Computed values

Within PBEsol on HSE06 geometries, Mg on Zn's site next to interstitial O in InGaZnO4 [P2/m] (Ga and Zn ordered in rows, charge +1, spin 1/2, about Cs symmetry, nucleus: Zn with 4 O at 1.98 to 2.00 Å, 3.08 Å from the atom with the most spin, mean of 2 alike) (remark: the isotropic part lacks core polarization) is found to have an isotropic ⁶⁷Zn hyperfine coupling a of -1.10 MHz and an axial ⁶⁷Zn hyperfine coupling b (A∥ = a + 2b) of 0.12 MHz.

N on O's site next to a vacancy of Zn in wurtzite ZnO [P63mc] (charge 0, spin 1/2, about C1 symmetry, nucleus: Zn with 4 O at 1.93 to 2.07 Å, 2.9 Å from the atom with the most spin) was studied in HSE06 (remark: this charge is never the stable one; the isotropic part lacks core polarization), where its isotropic ⁶⁷Zn hyperfine coupling a equals 1.44 MHz and its axial ⁶⁷Zn hyperfine coupling b (A∥ = a + 2b) equals 0.53 MHz.

Within r2SCAN on HSE06 geometries, the zinc-oxygen pair (Zn$_\text{Si}$–O$_\text{i}$) in silicon (charge -1, spin 1/2, about Cs symmetry, nucleus: Zn with 4 Si at 2.34 to 2.48 Å, part of the defect, 2.48 Å from the atom with the most spin) (remark: the isotropic part lacks core polarization) is found to have an isotropic ⁶⁷Zn hyperfine coupling a of -10.2 MHz and an axial ⁶⁷Zn hyperfine coupling b (A∥ = a + 2b) of 11.2 MHz.